{"formula": "Ga3AlAs2P2", "sg": "Cm", "case": "(010) surface, 5.9 Å film", "xc": "HSE06@PBE", "electron affinity [eV]": 4.7}
{"formula": "ordered Ge0.5Si0.5P", "sg": "Cm", "xc": "GGA-PBEsol", "formation energy [eV/atom]": -0.1}